[LDA] tetragonal Pd5TlAs [P4/mmm], neutral vacancy on the Tl sublattice, 28-atom supercell, elemental reference states (remark: doubtful: it includes the strain energy of another functional's geometry): formation energy = 3.40 eV
[PBEsol] rhombohedral ordered Ge0.75Si0.25 [R-3m], neutral Li interstitial defect, supercell of 32 atoms: largest shift of a host atom = 0.112 Å
[optB86b-vdW] monoclinic ScB3O6 [C2], Pb substituting for Sc, on 1 of 4 sublattice sites (remark: doubtful: it includes the strain energy of another functional's geometry): substitution energy = 7.31 eV
[PBEsol] PdTeSe [P3m1], (11-20) surface, 7.9 Å film: density of states within about 0.2 eV of the Fermi level = 0.549 states/eV per atom
[r2SCAN+rVV10] TiAl4 [C2/m], (100) surface, 10.8 Å film (remark: doubtful: it includes the strain energy of another functional's geometry): surface energy = 1.68 J/m2
[CHGNet 0.3.0 (machine-learned potential)] B33 ZrPt, (001) slab, slab thickness = 8.5 Å: surface energy = 1.06 J/m2
[LDA] Zr2GeSiO8 [I-4], neutral O interstitial, 24-atom cell, from the pure elements: formation energy = 1.75 eV
[SCAN] trigonal Al2NP [P3m1], Si substituting for P, on 1 of 9 sublattice sites (remark: doubtful: the moment doesn't fit the electron count, so bands are partly filled on this k-mesh): net spin moment of the cell = 0.656 μB, largest spin moment on one atom = 0.104 μB